DFT (r2SCAN) gives LaMnRuP2 in F222 a formation energy of -0.99 eV/atom.